Simulation summary

With r2SCAN ΔSCF on r2SCAN+rVV10 geometries, we obtain for a surface Co atom (bonded to 9 Co, and to O of the adsorbate; 0.1 Å above the adsorbate-free surface's top heavy atom; one of 3 alike) beside reacted N2O (split into N2 (on Co) and O (on Co)) on Co(0001) (clean surface) (coverage 1.19 per nm²) (remark: its calibration, in a metal, may not carry over; other products may be lower; about the mean of a spin-split line) an E$_{B}$(Co 2p3/2) (E$_{F}$ = 0, calibrated to one experimental line) of 778.45 eV.
Calculations on a surface Co atom (bonded to 6 Si, and to Cl and Ta of the adsorbate; 0.5 Å below the adsorbate-free surface's top heavy atom) beside reacted TaCl5 (split into Cl3Ta (on Co and Si), Cl (on Si) and Cl (on Co and Si)) on clean CoSi$_{2}$(111) surface with Si–Co–Si trilayer termination (coverage 0.91 per nm²) with r2SCAN ΔSCF on r2SCAN+rVV10 geometries (remark: its lab check passed, but had no case like this; its calibration, in a metal, may not carry over; other products may be lower) yield an E$_{B}$(Co 2p3/2) (E$_{F}$ = 0, calibrated to one experimental line) of 778.27 eV.